corundum (alumina), Ga substitutional on Al paired with a C substitutional on O, charge -1, spin 1/2, about C1 symmetry, nucleus: O with 4 Al at 1.86 to 1.96 Å, 2.7 Å from the atom with the most spin, mean of 2 alike by HSE06 -> principal component of A(¹⁷O) with the smallest absolute value -24.5 MHz, ¹⁷O principal hyperfine coupling constant (middle by magnitude) -24.6 MHz, oxygen-17 hyperfine interaction tensor eigenvalue farthest from zero -42.5 MHz, core correction A1c to the ¹⁷O Fermi-contact hyperfine coupling 4.31 MHz
HfO2 (space group Pca21), Al on Hf's site next to a vacancy of O, charge 0, spin 1/2, on the O site with 4 Hf at a mean 2.18 Å, about C1 symmetry, nucleus: O with 4 Hf at 2.12 to 2.32 Å, 4.12 Å from the atom with the most spin by HSE06 (remark: the electron may be partly the host's own) -> principal component of A(¹⁷O) with the smallest absolute value -5.14 MHz, ¹⁷O principal hyperfine coupling constant (middle by magnitude) -5.31 MHz, oxygen-17 hyperfine interaction tensor eigenvalue farthest from zero -14.4 MHz, core correction A1c to the ¹⁷O Fermi-contact hyperfine coupling 1.67 MHz